Computed values

Q: What does DFT-r2SCAN give for the (100) surface of GaAl4N5 (I-4) (7.0 Å film)?
A: The ionization potential is 5.86 eV.

Q: What does PET-OMAD-S (machine-learned potential) give for Sn substituting for Al (site 3 of 4) in Al4Hf2ZrC6 (R3m) (1 in 16)?
A: The substitution energy is 1.85 eV.

Task: estimate the mBEEF result for ordered SnTe0.75Se0.25 (Pm-3m, No. 221).
Answer: formation energy -0.23 eV atom⁻¹

Q: What does r2SCAN+D3(BJ) give for Sb3AsAg4Se8 (R-3m)?
A: The formation energy is -0.18 eV atom⁻¹.

Q: What does DFT-r2SCAN give for the (110) facet of Cr3V (Cmcm, No. 63) (9.3 Å slab)?
A: The average distance from each atom to its closest neighbor is 2.341 Å, the film thickness t from the outermost nuclear positions is 7.958 Å and the minimum interatomic distance is 2.211 Å.

Q: What does MACE-MPA-0 (machine-learned potential) give for NiZn3O4 (Cmmm, No. 65) (remark: not the ground state)?
A: The B0 is 191 GPa.

Q: What does r2SCAN+SOC give for indium-site zinc in InIrY2 (P4/mmm, No. 123) (on 1 of 8 sublattice sites)?
A: The DOS within ~0.4 eV of EF is 0.528 states/eV per atom.

Task: estimate the DFT-HSE06 result for the (110) surface of Ba2HoTaO6 (Fm-3m) (11.9 Å film).
Answer: calculated band-gap energy 3.52 eV

Task: estimate the DFT-r2SCAN result for the (001) facet of GdFeO3-type bismuth manganite (5.4 Å slab).
Answer: electron affinity 3.81 eV

Q: What does HSE06+D3 give for a two-dimensional (2D) nanosheet of LiO2Cl (P42/ncm, No. 138) (3 ML)?
A: The calculated band-gap energy is 4.56 eV.

Task: estimate the DFT-HSE06 result for SnBaS3 (C2/m, No. 12).
Answer: atomic volume 29.0 A^3/atom

Task: estimate the PBEsol+DMFT result for a neutral Al-on-Co antisite (site 2 of 2) in TaCo6Al (P-6m2) (24-atom cell).
Answer: largest long-lived d-shell local moment in the paramagnetic state 0.451 μ_B and maximum equal-time d-shell moment 1.492 μ_B